{"formula": "vacant oxygen site near the boundary between amorphous Al2O3 and the (-201) face of β-phase Ga2O3", "case": "1.0 Å into the amorphous Al2O3 from interface 2", "xc": "HSE06", "remark": "one site in one model; a metastable level; this method missed its lab check", "transition level above valence band of β-Ga2O3 (+1/0) [eV]": 4.03}
{"formula": "W on Ga's site with added H near the interface of amorphous SiO2 on β-Ga2O3(-201)", "case": "2.6 Å into the β-Ga2O3 from interface 1", "xc": "TASK", "remark": "one site in one model; includes a wider rearrangement of the stack; its depth differs with its charge; not checked against measurements", "transition level above valence band of β-Ga2O3 (+2/+1) [eV]": 2.47, "transition level above valence band of β-Ga2O3 (+1/0) [eV]": 3.35}